Computed values

V4O9 in Pnma / r²SCAN+U / formation energy -2.37 eV per atom
monoclinic CaAs₂ in #11 / r2SCAN / formation energy -0.86 eV per atom